formula  space group  case  theory  substitutional energy [eV]
rock salt TiN  No. 225  Cl$_\text{N}$, 1 in 16  PBE  3.86